- bismuth pentafluoride (BiF5) in No. 87: GW (G₀W₀@PBEsol) calculated band gap 4.72 eV
- O3-potassium chromium disulfide, (0001) plane strained biaxially by -3.6%: LDA calculated band gap 0.61 eV
- yttrium indium nitride YIn2N3 in No. 71: GW (G₀W₀@PBE) calculated band gap 0.68 eV
- niobium molybdenum oxide NbMoO5 in No. 38, under 4 GPa pressure: HSEsol calculated band gap 0.00 eV
- hafnium titanium nitride Hf2Ti3N5 in No. 12, +2% biaxial strain in (001), no Poisson relaxation: SCAN calculated band gap 0.00 eV
- Ge2Te5Y2 in No. 164: HSEsol calculated band gap 1.29 eV
- CNa6S in No. 47, under 3 GPa pressure: LDA calculated band gap 0.00 eV
- AlGa3Sb4 in P-43m, +1.2% uniaxial strain along [111]: r2SCAN calculated band gap 0.35 eV
- Ge3Si3V10 in No. 189: AM05 calculated band gap 0.00 eV
- Ta3Nb2C5 in R-3m, -0.5% biaxial strain in the (0001) plane: PBE calculated band gap 0.00 eV
- cuprite cuprous oxide: HSE06+D3(BJ) calculated band gap 2.12 eV; vs experiment: band gap = 2.17 eV (cubic, 298 K)
- lanthanum ferrite (LaFeO3) in No. 167, under 3 GPa pressure: LDA calculated band gap 0.00 eV